DFT results

compound & symmetry & theory & result \\
\hline
Hf$_{6}$ZnGa$_{2}$ & P$\bar{6}$2m, #189 & r²SCAN & formation energy -0.32 eV per atom \\
Ac$_{2}$UO$_{6}$ & Immm, #71 & r²SCAN & mean Bader charge (Ac) 2.29 e; mean Bader charge (U) 2.97 e; mean Bader charge (O) -1.26 e \\
mullite-type Bi$_{2}$Fe$_{4}$O$_{9}$ & - & r2SCAN+U & electron mass (along b) 34 m_e \\
Ba$_{2}$Cu$_{2}$CoAmO$_{7}$ & Pmmm, #47 & HSE06 & sizes of the largest moments within atomic spheres (Am) 5.32 μB; sizes of the largest moments within atomic spheres (Co) 2.03 μB; sizes of the largest moments within atomic spheres (Cu) 0.74 μB; sizes of the largest moments within atomic spheres (O) 0.19 μB \\
TiMo$_{5}$Si$_{2}$ & P$\bar{4}$m2, #115 & r²SCAN & colour CIELAB (L*) 82; colour CIELAB (a*) -2; colour CIELAB (b*) 2; colour CIELAB (C*) 3 \\
SrBiAs & Cmcm, #63 & r2SCAN+rVV10 & quadrupole coupling size (Bi) 893 MHz; highest NQR line (Bi) 149 MHz; field gradient Vzz (As) 25.1 ×10²¹ V/m²; field gradient's asymmetry (As) 0.65; quadrupole coupling size (As) 188 MHz; highest NQR line (As) 101 MHz \\
Ba$_{3}$InSb$_{3}$ & Cmce, #64 & r2SCAN+rVV10 & mean Bader charge (Ba) 1.33 e; mean Bader charge (In) 0.27 e; mean Bader charge (Sb) -1.42 e \\
C$_{5}$H$_{5}$BrClN & Pca2$_{1}$, #29 & r2SCAN+rVV10 & hole mass (along b) 2.6 m_e; hole mass (along c) 38 m_e; hole mass (along a) 45 m_e \\
Ca$_{3}$Zn$_{6}$Ge$_{5}$ & Pmmn, #59 & r²SCAN & calculated band gap 0.00 eV \\
Ru$_{2}$CrAl & P4/mmm, #123 & r²SCAN & electrons per atom (filled shells, Ru 4d) 7.4; band centre from the Fermi level (filled shells, Ru 4d) -2.48 eV; electrons per atom (filled shells, Cr 3d) 4.8; band centre from the Fermi level (filled shells, Cr 3d) -2.20 eV; electrons per atom (filled shells, Al 3p) 2.1; band centre from the Fermi level (filled shells, Al 3p) -3.49 eV \\
CsZnAcF6 & Imma & r2SCAN shifted to the HSE06 gap & onset of direct absorption at 1 per μm 8.29 eV; calculated onset above band gap 1.30 eV; onset of direct absorption at 10 per μm 9.16 eV; direct absorption at 589 nm 0.00 per μm; efficiency of an ideal solar cell 0.5 μm thick by direct absorption 0.0 % \\
LiSr2NTe & P4/mmm & r²SCAN & volume 23.8 Å³ per atom \\
ordered Sr$_{0.5}$Ca$_{0.5}$Cu & R3m, #160 & r2SCAN+rVV10 & states at the Fermi level per eV per atom of its element (Sr 4d) 0.60; states at the Fermi level per eV per atom of its element (Ca 3d) 0.42; states at the Fermi level per eV per atom of its element (Cu 3d) 0.059 \\
ScPdGa$_{5}$ & P4/mmm, #123 & r²SCAN & electrons per atom (filled shells, Sc 3d) 2.1; band centre from the Fermi level (filled shells, Sc 3d) -2.53 eV; electrons per atom (filled shells, Pd 4d) 9.2; band centre from the Fermi level (filled shells, Pd 4d) -4.57 eV; electrons per atom (filled shells, Ga 4s) 1.1; band centre from the Fermi level (filled shells, Ga 4s) -6.79 eV \\
TlAg$_{2}$VCl$_{6}$ & P1, #1 & r2SCAN+U+rVV10 & magnetisation 0.095 T \\
RbMnCoAs$_{2}$ & I$\bar{4}$m2, #119 & HSE06 & calculated gap of one spin 1.78 eV \\